pseudomorphic Ru overlayer on Ni(110), coverage of 1 monolayer by r2SCAN+rVV10 → electronic work function (EWF) 4.67 eV, minimum interatomic distance between the first monolayer and substrate Ni 2.47 Å, average Bader charge of the first-layer atoms -0.04 e, absolute Hirshfeld spin moment per atom of the top layer 1.08 μB, top-layer εd relative to EF -1.64 eV
Os (osmium) (No. 194), free-standing [0001] nanowire (d = 1.24 nm), 37 atoms/cell by RPBE on rescaled r2SCAN geometries (remark: this method missed its lab check on elements' work functions) → workfunction ϕ 4.84 eV
clean Mo(110), inhibitor layer of acetone (bound by acetone → C3H5O* + ½ H2), 1.54 nm² periodic slab, molecular surface concentration 0.7 nm⁻² by r2SCAN+rVV10 → vacuum level relative to the Fermi level, E_vac − EF 4.39 eV
an adlayer of atomic N on Co/Si-terminated CoSi(100), 1.17 nm² cell by rev-vdW-DF2 (remark: the surface itself rearranges; lies above a mixture of thinner and denser layers in rev-vdW-DF2) → WF at 6.8 per nm² 5.52 eV, Δq_Bader per adsorbate (mean, negative for electron gain) at 6.8 nm⁻² -1.87 e, WF at 8.5 per nm² 5.59 eV, Δq_Bader per adsorbate (mean, negative for electron gain) at 8.5 nm⁻² -1.83 e
pseudomorphic Nb on Ag(110), 3 monolayers by r2SCAN+rVV10 → electronic work function (EWF) 3.65 eV, minimum interatomic distance between the first monolayer and substrate Ag 2.91 Å, average Bader charge of the first-layer atoms 0.51 e, absolute Hirshfeld spin moment per atom of the top layer 0.37 μB, top-layer εd relative to EF 0.73 eV
pseudomorphic Pd overlayer on Re(0001), coverage of 1 monolayer by r2SCAN+rVV10 → electronic work function (EWF) 4.62 eV, minimum interatomic distance between the first monolayer and substrate Re 2.71 Å, average Bader charge of the first-layer atoms -0.21 e, absolute Hirshfeld spin moment per atom of the top layer 0.00 μB, top-layer εd relative to EF -2.52 eV
TiSi2 (titanium disilicide) (No. 70), isolated 1.07 nm thick (001) slab, a < b < c setting, 5 atomic planes, ordered H adatoms on the top face, coverage 5.1 nm⁻² by RPBE on rescaled r2SCAN geometries (remark: this method missed its lab check on elements' work functions) → average work function of the top and bottom surfaces 3.72 eV
an adlayer of OH on Ni/Si-terminated NiSi(010) (axes b < a < c), 1.16 nm² cell by rev-vdW-DF2 (remark: the surface itself rearranges) → WF at 8.7 per nm² 4.70 eV, Δq_Bader per adsorbate (mean, negative for electron gain) at 8.7 nm⁻² -0.79 e, WF at 10.4 per nm² 4.20 eV, Δq_Bader per adsorbate (mean, negative for electron gain) at 10.4 nm⁻² -0.79 e, WF at 12.1 per nm² 4.07 eV, Δq_Bader per adsorbate (mean, negative for electron gain) at 12.1 nm⁻² -0.78 e
MoSi2 (I4/mmm), free-standing 1.13 nm thick (110) film, 5 atomic layers by DFT (r2SCAN) (remark: this method missed its lab check on elements' work functions) → workfunction ϕ 4.11 eV
NiAl (nickel monoaluminide) (No. 221), isolated 0.2 nm thick (110) slab, 1-atom-thick layer by PBEsol on rescaled r2SCAN geometries (remark: this method missed its lab check on elements' work functions) → workfunction ϕ 4.83 eV
adlayer of TiCp on Si-terminated TiSi(210) (axes b < c < a), cell cross-section 1.95 nm^2 by rev-vdW-DF2 → WF at 0.5 per nm² 4.23 eV, Δq_Bader per adsorbate (mean, negative for electron gain) at 0.5 nm⁻² 0.56 e, WF at 1.0 per nm² 3.90 eV, Δq_Bader per adsorbate (mean, negative for electron gain) at 1.0 nm⁻² 0.43 e, WF at 1.5 per nm² 3.74 eV, Δq_Bader per adsorbate (mean, negative for electron gain) at 1.5 nm⁻² 0.44 e
N/Ru(0001) adlayer system with atomic N, cell cross-section 1.02 nm^2 by rev-vdW-DF2 → WF at 1.0 per nm² 5.36 eV, Δq_Bader per adsorbate (mean, negative for electron gain) at 1.0 nm⁻² -0.87 e, WF at 3.9 per nm² 5.59 eV, Δq_Bader per adsorbate (mean, negative for electron gain) at 3.9 nm⁻² -0.85 e, WF at 5.9 per nm² 5.84 eV, Δq_Bader per adsorbate (mean, negative for electron gain) at 5.9 nm⁻² -0.81 e
Al(111) + 21.8 O/nm² (adsorbed on the bare surface), 0.83 nm^2 surface supercell by rev-vdW-DF2//r2SCAN+rVV10 (remark: a rebuilt layer, which a real surface needn't reach; r2SCAN+rVV10 missed its lab check on level shifts) → electronic work function 4.70 eV, work function change relative to the unmodified surface 0.46 eV
RuAl (ruthenium aluminide) (No. 221), free-standing [111] nanowire (d = 0.96 nm), 28 atoms per unit cell, composition Al14Ru14 by PBEsol on rescaled r2SCAN geometries (remark: this method missed its lab check on elements' work functions) → workfunction ϕ 4.58 eV
AlCl overlayer on Co(0001), cell cross-section 0.85 nm^2 by rev-vdW-DF2 → WF at 8.2 per nm² 4.94 eV, Δq_Bader per adsorbate (mean, negative for electron gain) at 8.2 nm⁻² 0.88 e, WF at 9.4 per nm² 4.80 eV, Δq_Bader per adsorbate (mean, negative for electron gain) at 9.4 nm⁻² 0.95 e, WF at 10.6 per nm² 5.19 eV, Δq_Bader per adsorbate (mean, negative for electron gain) at 10.6 nm⁻² 0.93 e
an adlayer of NH3 on Si-terminated PtSi(011) (axes b < a < c), 1.58 nm² cell by rev-vdW-DF2 → WF at 0.6 per nm² 4.27 eV, Δq_Bader per adsorbate (mean, negative for electron gain) at 0.6 nm⁻² 0.03 e, WF at 2.5 per nm² 2.59 eV, Δq_Bader per adsorbate (mean, negative for electron gain) at 2.5 nm⁻² -0.02 e, WF at 3.8 per nm² 2.03 eV, Δq_Bader per adsorbate (mean, negative for electron gain) at 3.8 nm⁻² -0.08 e
clean Cu(100), full inhibitor layer of (dimethylamino)trimethylsilane (bound by SiMe3(NMe2) → SiC5H14N* + ½ H2), 1.01 nm² periodic slab, molecular surface concentration 2.0 nm⁻² by r2SCAN+rVV10 (remark: the full layer is unfavourable at 200 °C and 100 Pa) → vacuum level relative to the Fermi level, E_vac − EF 3.19 eV
Al3Sc (scandium trialuminide) (No. 221), isolated 0.72 nm thick (110) slab, 5 atomic layers, Al-terminated on both sides, ordered N adlayer of 4.2 atoms/nm² on the top surface by PBEsol on rescaled r2SCAN geometries (remark: this method missed its lab check on elements' work functions) → average work function of the top and bottom surfaces 4.24 eV
pseudomorphic Ru overlayer on Ag(100), 2 atomic layers thick by r2SCAN+rVV10 → electronic work function (EWF) 4.66 eV, minimum interatomic distance between the first monolayer and substrate Ag 2.91 Å, average Bader charge of the first-layer atoms 0.04 e, absolute Hirshfeld spin moment per atom of the top layer 0.87 μB, top-layer εd relative to EF -1.46 eV
W (Im-3m), free-standing 0.6 nm diameter [110] nanowire, 8 atoms per repeat by RPBE on rescaled r2SCAN geometries (remark: this method missed its lab check on elements' work functions) → workfunction ϕ 4.07 eV
NH adlayer/β-Mo2N(001) (Mo/N-terminated), cell cross-section 1.08 nm^2 by rev-vdW-DF2 (remark: the surface itself rearranges; at best metastable in rev-vdW-DF2) → WF at 13.0 per nm² 3.44 eV, Δq_Bader per adsorbate (mean, negative for electron gain) at 13.0 nm⁻² -0.76 e
CoAl (Pm-3m), free-standing 1.2 nm thick (110) film, 6 atomic layers, with 8.9 N atoms/nm² adsorbed in an ordered layer on the top face by r2SCAN on rescaled PBEsol geometries (remark: this method missed its lab check on elements' work functions) → average work function of the top and bottom surfaces 5.26 eV
pseudomorphic Os overlayer on Al(111), 2 atomic layers thick by r2SCAN+rVV10 → electronic work function (EWF) 5.29 eV, minimum interatomic distance between the first monolayer and substrate Al 2.64 Å, absolute Hirshfeld spin moment per atom of the top layer 0.00 μB, top-layer εd relative to EF -1.71 eV
one Cs adatom on free-standing graphene containing a V3 triple vacancy, adatom at its adsorption site, supercell with 69 sheet atoms by r2SCAN+rVV10 → work function of the atom-bearing side 3.01 eV
TaN (tantalum nitride) (No. 187), isolated 0.72 nm thick (0001) slab, 5 atomic layers, Ta-terminated on both sides, ordered N adlayer of 6.7 atoms/nm² on the top surface by PBEsol on rescaled r2SCAN geometries (remark: this method missed its lab check on elements' work functions) → average work function of the top and bottom surfaces 5.38 eV
adlayer of Me-amd on Si-terminated CoSi2(111), 1.49 nm² cell, Me-amd: N,N'-dimethylacetamidinate by rev-vdW-DF2 (remark: at best metastable in rev-vdW-DF2; a forced packing, past saturation) → WF at 4.7 per nm² 2.90 eV, Δq_Bader per adsorbate (mean, negative for electron gain) at 4.7 nm⁻² -0.78 e
NH adsorbate layer on the Al-terminated (110) surface of γ-TiAl, cell cross-section 1.37 nm^2 by rev-vdW-DF2 (remark: the surface itself rearranges; may be far too high, as forms that rebuild the surface were set aside) → WF at 15.3 per nm² 3.63 eV
adsorbed layer of Cl atoms on Si-terminated Mo3Si(110), cell cross-section 1.35 nm^2 by rev-vdW-DF2 → WF at 5.9 per nm² 5.25 eV, Δq_Bader per adsorbate (mean, negative for electron gain) at 5.9 nm⁻² -0.63 e, WF at 7.4 per nm² 5.65 eV, Δq_Bader per adsorbate (mean, negative for electron gain) at 7.4 nm⁻² -0.63 e, WF at 8.9 per nm² 5.84 eV, Δq_Bader per adsorbate (mean, negative for electron gain) at 8.9 nm⁻² -0.60 e
RuSi (ruthenium monosilicide) (No. 221), isolated 1.02 nm thick (100) slab, 7 atomic layers, symmetric Si termination by RPBE on rescaled r2SCAN geometries (remark: this method missed its lab check on elements' work functions) → workfunction ϕ 5.00 eV
Ir (iridium) (No. 225), isolated 1.11 nm thick (111) slab, thickness: 5 atomic layers, adsorbate: N (ordered, top side only), coverage: 7.8 atoms/nm² by PBEsol on rescaled r2SCAN geometries (remark: this method missed its lab check on elements' work functions) → average work function of the top and bottom surfaces 5.91 eV
Rh(111) + 1.3 H/nm² (adsorbed on the bare surface), 0.75 nm^2 surface supercell by RPBE//r2SCAN+rVV10 (remark: its electronic state is in doubt; r2SCAN+rVV10 missed its lab check on level shifts; r2SCAN+rVV10's magnetism here may be an artefact) → electronic work function 5.01 eV, work function change relative to the unmodified surface 0.02 eV
pseudomorphic Hf on bare TiN(100), 2 monolayers by r2SCAN+rVV10 → electronic work function (EWF) 4.28 eV, minimum interatomic distance between the first monolayer and substrate N 2.23 Å, absolute Hirshfeld spin moment per atom of the top layer 0.58 μB, top-layer εd relative to EF 1.73 eV